Ta6Fe7 in R-3m, (10-11) surface, 8.2 Å film; DFT (PBEsol); DOS near E_F (about ±0.2 eV): 1.328 states/eV per atom; spin polarization ratio near the Fermi energy: -7.69 %; largest local spin magnetic moment μ_spin: 2.112 μB
Ga4As3Sb in #8; TM; calculated electronic gap between occupied and empty levels: 0.000 eV
AlGeTe3 in #36; HSE06 hybrid DFT (remark: doubtful: it includes the strain energy of another functional's geometry); E_f: -0.2 eV atom⁻¹
Ti2AlN in #160, neutral missing titanium atom (site 2 of 2), 28-atom cell, from the pure elements; r2SCAN meta-GGA; defect formation enthalpy ΔH_f: 3.5 eV
CaPdIn5 in #123, neutral missing indium atom (12-fold site), 28-atom cell; r2SCAN+SOC; DOS near E_F (about ±0.4 eV): 0.363 states/eV per atom
B5SbAs4 in #160; DFT (PBEsol); V/N: 14 A^3/atom
Sc2Ni6B (111) surface in #225, 4.3 Å film; DFT-LDA (remark: doubtful: it includes the strain energy of another functional's geometry); E_surf: 2.1 J m⁻²
Cd4ZnSTe4 (100) surface in #44, 4.4 Å film; DFT (PBEsol); ionization potential: 5.3 eV
La2FePdO6 in #148; r2SCAN meta-GGA (remark: not the ground state); E_f: -2.4 eV atom⁻¹
ErAgTe2 in #113; HSE06 hybrid DFT (remark: doubtful); calculated VBM–CBM gap: 1.5 eV
TiTaW2 (010) surface in #44, 4.5 Å film; r2SCAN meta-GGA; work function φ: 4.6 eV
RbBi2Br7 in P-1, (010) surface, 9.1 Å film; HSE06 hybrid DFT; electron affinity χ: 3.7 eV
Cd4HgS2Se3 in R3m, (11-20) surface, 4.2 Å film; DFT (PBEsol); electron affinity χ: 3.9 eV
ZrNiGe (10-10) surface in #186, 3.5 Å film; HSE06 hybrid DFT; calculated VBM–CBM gap: 0.0 eV
PdNi3In6 (11-20) surface in #156, 8.8 Å film; BEEF-vdW; work function φ: 4.5 eV
V4SnC2Se in #187; DFT (PBEsol); lowest zone-center optical phonon frequency (negative if imaginary): 85.59 1/cm
Cd3S2Te in #186; HSE06 hybrid DFT; calculated direct band gap: 0.821 eV
LaIrRhSb2 in #129; vdW-DF-cx; DOS near E_F (about ±0.2 eV): 0.762 states/eV per atom
Mg4In5Ga (001) surface in #2, 13.5 Å film; HSE06 hybrid DFT; calculated VBM–CBM gap: 0.0 eV
ZnInGa, (001)-oriented slab, about 12 Å thick (on the ordered crystal's own axes); DFT (PBEsol); work function φ: 4.1 eV
Na3Sr3Sb2Bi in P-62m, (10-10) surface, 7.1 Å film; r2SCAN+D4; E_surf: 0.7 J m⁻²
La3ZnIn2 in P-3m1, (11-20) surface, 8.1 Å film; r2SCAN meta-GGA; work function φ: 3.3 eV
VFe2C in #33; r2SCAN meta-GGA (remark: doubtful); magnetic moment per atom: 0.9 μ_B/atom
CoCu3 (010) surface in #12, 3.7 Å film; HISS; calculated VBM–CBM gap: 0.0 eV